First-principles data

We ran DFT-r2SCAN on Cd₂MnO₃ [No. 186] (remark: not the ground state) and found that its net magnetization is 0.82 μ_B/atom.